Crystal; Space group; System; Functional; Remark; Theoretical band gap E_g [eV]; expt.
TeSeO6; R-3; +2.4% uniaxial strain along [0001], other dimensions held; HSE06; -; 2.3; -
Ca4MnFeN4; Cm; -; AM05; not the ground state; 0.0; -
TaNiCoCu3; R3m; -; r2SCAN; -; 0.0; -
Ge3C; R3m; -2.25% uniaxial strain along [11-20]; HISS; -; 0.0; -
orthorhombic Al₄AsSb₃; #38; -; HSE06; -; 1.2; -
Sr2FeH6; Fm-3m; -; B3LYP; -; 4.0; -
rhombohedral ZnBe₃S₂Se₂; #160; -4.5% biaxial strain parallel to (0001); B1WC; -; 1.9; -
Ca3Sn2PbTe6; C2/m; -0.5% biaxial strain in the (001) plane; HSE06; -; 0.7; -
SnCd2SSe2; P3m1; -; r2SCAN; doubtful: the gap is so narrow that the bands may be crossed or inverted; 0.0; -
In3AsSb2; P3m1; -; MGGAC; -; 0.3; -
hexagonal Zr₃O; #182; -; PBEsol; -; 0.0; -
monoclinic BiScKCsTe₄; #10; -; HSE06; -; 2.0; -
zinc-blende CdTe; -; shear strain of +0.75% between the [110] and [001] directions; HSE06; -; 1.5; unstrained CdTe (F-43m): band gap 1.45 eV (298 K)
hexagonal Al₃Cu₂Sr; #191; -; optB88-vdW; -; 0.0; -
rhombohedral MgCaSe₂; #166; -; HSE06; -; 3.4; -
MgAl2F8; C2/m; -; r²SCAN+D3(BJ); doubtful; 7.9; -
orthorhombic Al₄PtRu₃; #47; in the unit cell of Ru₃NiAl₄; r2SCAN; -; 0.0; -
monoclinic Ga₂Al₂TeSSe₄; #6; -; HSE06+D3(BJ); -; 1.5; -
trigonal Cu₃Mg₃S₄Te₂; #156; at p = 1 GPa; HSE06; -; 0.0; -
B8 BaO; -; -; B1WC; -; 3.7; BaO (Fm-3m): band gap 3.9 eV
rhombohedral AuNaF₆; #148; -; RS-DDH; -; 6.1; -
monoclinic VCa₂O₃; #12; -; HSEsol; -; 2.7; -
orthorhombic CN; #58; -0.5% biaxial strain parallel to (010); DD-r²SCANH; -; 5.7; -
Ti3AsN2; P63/mmc; -; HISS+SOC; -; 0.0; -